Computed values

When a free-standing (110) slab of tetragonal (P42/nmc) HfO2 with 6 cation layers (indexed on a 3.6 × 3.6 × 5.2 Å cell, with 2 NH3 taken up on each face per 26 Å² cell) is calculated with LDA on r2SCAN+rVV10 geometries (remark: not checked against measurements; it may have no barrier to the lower form; sensitive to the arrangement of H; only metastable), the magnitude of the difference between its faces' vacuum levels is 0.02 eV.